Computed values

## K2Au2SnS4 (space group P-1), on the r2SCAN+rVV10 structure
B3LYP results
calculated minimum direct band gap: 3.22 eV